According to r2SCAN+rVV10, Mg substituting for Au in LaAuO3 (P21/m) (1 in 6) has a total magnetic moment per cell of 1 μ_B and a maximum site-projected spin moment of 0.162 μ_B.
According to r2SCAN+rVV10, Ge$_{\mathrm{As}}$ in Ba$_2$ScAsO$_6$ (Fm-3m) (1 in 4) (remark: doubtful) has a total magnetic moment per cell of 0.330 μ_B and a maximum site-projected spin moment of 0.030 μ_B.
According to DD-RSH-CAM, Al$_{\mathrm{Ge}}$ in ordered Ge$_{0.5}$Si$_{0.5}$O$_2$ (I-4) (1 in 5) has a total magnetic moment per cell of 1 μ_B and a maximum site-projected spin moment of 0.235 μ_B.
At the LDA level, PdSi$_7$O$_{16}$ (P1) (far pair) shows a total magnetic moment per cell of 4 μ_B and a maximum site-projected spin moment of 0.779 μ_B.
According to MS-B86bl, Se substituting for O (3-fold site) in Na2MnTeO6 (R3) (1 in 24) has a total magnetic moment per cell of 12 μ_B and a maximum site-projected spin moment of 2.779 μ_B.
At the PBEsol+U level, Mo$_{\mathrm{Sn}}$ in copper zinc tin selenide (I-42m) (1 in 5) shows a total magnetic moment per cell of 1.928 μ_B and a maximum site-projected spin moment of 1.445 μ_B.
At the MS-PBEl level, Xe$_{\mathrm{i}}^{0}$ in calcium indium vanadium fluoride CaInVF$_6$ (P312) (27-atom cell) shows a total magnetic moment per cell of 6 μ_B and a maximum site-projected spin moment of 1.901 μ_B.
At the PBEsol level, Co$_{\mathrm{Nb}}$ in niobia (P-1) (1 in 8) (remark: doubtful: it relaxed to a cell whose proportions differ from the given one's by over 8%) shows a total magnetic moment per cell of 4 μ_B and a maximum site-projected spin moment of 2.064 μ_B.
According to WC, B$_{\mathrm{C}}$ (site 1 of 2) in K$_3$ReC$_4$N$_4$O$_2$ (P-1) (1 in 8) has a total magnetic moment per cell of 1 μ_B and a maximum site-projected spin moment of 0.520 μ_B.
According to LDA, Cl$_{\mathrm{O}}$ (site 2 of 2) in K$_3$YB$_2$O$_6$ (Pnnm) (1 in 24) (remark: doubtful) has a total magnetic moment per cell of 0.017 μ_B and a maximum site-projected spin moment of 0.002 μ_B.
According to BEEF-vdW, a neutral Rb vacancy (5-fold site) in RbSO2H (C2/m) (40-atom cell) has a total magnetic moment per cell of 0.986 μ_B and a maximum site-projected spin moment of 0.446 μ_B.
According to HLE17, Br substituting for Te in Ca2TeCl2 (P-3m1) (1 in 6) (remark: doubtful) has a total magnetic moment per cell of 1.007 μ_B.